{"formula": "ScTiW2", "sg": "Fm-3m", "case": "(110) surface", "xc": "r2SCAN", "remark": "perhaps lowered by a distortion", "surface energy σ [J m-2]": 1.6}
{"formula": "Th2GeTe(0001) surface", "sg": "R-3m", "xc": "r2SCAN", "surface energy σ [J m-2]": 1.0}
{"formula": "cesium lead selenide Cs2PbSe2", "sg": "P2_1/c", "case": "(111) slab", "xc": "r2SCAN+rVV10", "remark": "perhaps lowered by a distortion", "surface energy σ [J m-2]": 0.2}
{"formula": "barium niobium oxide BaNb7O9", "sg": "P4/mmm", "case": "(001) slab", "xc": "r2SCAN", "surface energy σ [J m-2]": 1.1}
{"formula": "Zr3Pt2CuIn2Sb(010) surface", "sg": "Amm2", "xc": "r2SCAN", "surface energy σ [J m-2]": 1.3}
{"formula": "lanthanum hafnium nitride LaHfN2", "sg": "R-3m", "case": "(10-17) slab", "xc": "r2SCAN", "surface energy σ [J m-2]": 1.3}
{"formula": "nickel cobalt tin telluride NiCo3Sn6Te6", "sg": "R-3", "case": "(01-12) slab", "xc": "r2SCAN", "surface energy σ [J m-2]": 0.7}
{"formula": "potassium copper tungsten sulfide K3Cu3W2S7", "sg": "P2_1", "case": "(100) slab", "xc": "r2SCAN", "surface energy σ [J m-2]": 0.0}